Calculated properties

When a C substitutional on As (CAs) in As4Fe (C2221, orthorhombic) (multiplicity 8, Wyckoff letter c, fractional position 0.22, 0.48, 0.7) is calculated with r2SCAN with HSE06 band edges, the trap level Et − Ev (0/-) is 0.02 eV and the trap depth Ec − Et (0/-) is 1.48 eV.
When interstitial H in rock-salt SrSe (Fm-3m) is calculated with r2SCAN+rVV10 with HSE06 band edges, the E_ZPL (electron capture, initial charge 0) is 1.67 eV, the Franck–Condon shift for electron capture at charge 0 is 0.78 eV, the mean energy of the phonons coupled to electron capture by a center of charge 0 is 18 meV, the lower bound on the HR factor for electron capture at charge 0 is 43.8, the classical barrier for nonradiative electron capture in the 0 charge state is 0.26 eV and the luminescence peak if a centre of charge 0 captures an electron radiatively is 0.89 eV.
When a Sb substitutional on Ge (SbGe) in GeMg2N4Si (Pmn21, orthorhombic) (Δμ at the growth limit of lowest defect ΔHf) is calculated with r2SCAN with HSE06 band edges, the energy of defect formation with the Fermi level at the gap centre is 2.13 eV.
We ran r2SCAN+rVV10 with HSE06 band edges on a Mo substitutional on As (MoAs) in As2BaF12 (P1, triclinic) (Wyckoff site 1a, (x, y, z) = (0.49, 0.54, 0.26), atomic chemical potentials minimizing the defect formation energy) and found that its formation energy at the VBM for charge state +1 is -3.56 eV, its formation energy at the VBM for charge state 0 is 0.45 eV and its formation energy at the VBM for charge state -1 is 6.96 eV.
We ran r²SCAN on a neutral S monovacancy (VS) in ordered ZnSe0.8S0.2 (R3m, rhombohedral) (S-rich chemical potentials) and found that its formation energy is 3.99 eV.
When a dilute Ni impurity in Bi2In2Y5 (Cmce, orthorhombic) is calculated with r2SCAN+rVV10 (remark: it replaces In; with a chemical potential of -1.31 eV for the replaced atom), the solution energy relative to the elemental solute is -0.18 eV.
When alpha-O4SiZn2(21-31) (top layer Zn, then Zn and 3 O) is calculated with r²SCAN, the γ_surf is 1.09 J m⁻².
We ran r2SCAN+rVV10 with HSE06 band edges on an O monovacancy (VO) in Ba4Bi2O (I4mm, tetragonal) (Δμ at the growth limit of lowest defect ΔHf) (remark: further charges may be stable) and found that its formation energy at the VBM for charge state +2 is -0.94 eV and its formation energy at the VBM for charge state +1 is -0.91 eV.
We ran r²SCAN on a neutral Ti monovacancy (VTi) in Ge2Ti (P6222, hexagonal) (Ti-rich chemical potentials) and found that its formation energy is 3.33 eV.
We ran HSE06 on perovskite CaO3Sn(100) (top layer 2 O, then Ca, from the bulk band edges) and found that its electron affinity is 3.82 eV.
We ran r2SCAN+U on the (11-1) surface of TaWO5 (C2/c) (ending in half a plane of W over O) and found that its W surface-atom displacement along the outward normal, referenced to the slab center is -0.23 Å.
We ran r2SCAN with HSE06 band edges on a F substitutional on O (FO) in B2CaGeO6 (R-3, rhombohedral) (Δμ at the growth limit of lowest defect ΔHf) and found that its formation energy at the VBM for charge state +1 is -2.07 eV, its formation energy at the VBM for charge state 0 is 2.97 eV and its formation energy at the VBM for charge state -1 is 7.57 eV.
When Sb on the Ag site (SbAg) in AgGeO5Sb (C2/c, monoclinic) (Δμ at the growth limit of lowest defect ΔHf) is calculated with r2SCAN with HSE06 band edges (remark: further charges may be stable), the formation energy at the VBM for charge state +2 is -1.39 eV.
When monoclinic NaS2Sb(010) (top layer Na, then Sb) is calculated with r²SCAN, the γ_surf is 0.22 J m⁻².
We ran r2SCAN+rVV10 on Bi5Nb3O15(010) (Pnc2, orthorhombic) (top layer O, then half a layer of O and O, from the bulk band edges) and found that its VBM depth below vacuum is 6.95 eV.
We ran r2SCAN with HSE06 band edges on an O monovacancy (VO) in Ca2O8Se3 (P-1, triclinic) (atomic position 2i: 0.25, 0.07, 0.96) (remark: further charges may be stable) and found that its E_ZPL (electron capture, initial charge +1) is 2.86 eV, its Franck–Condon shift for electron capture at charge +1 is 1.15 eV, its mean energy of the phonons coupled to electron capture by a center of charge +1 is 64 meV, its classical barrier for nonradiative electron capture in the +1 charge state is 0.63 eV, its luminescence peak if a centre of charge +1 captures an electron radiatively is 1.71 eV and its full width at half maximum of the emission band at 300 K for electron capture at charge +1 is 0.70 eV.